Calculated properties

- cubic dipotassium hexabromoplatinate(111) surface, d_slab = 11.5 Å: LDA ionization potential 6.30 eV
- beta-potassium bismuth disulfide(112̄0) surface, d_slab = 4.2 Å: PBEsol+D3(BJ) ionization potential 4.33 eV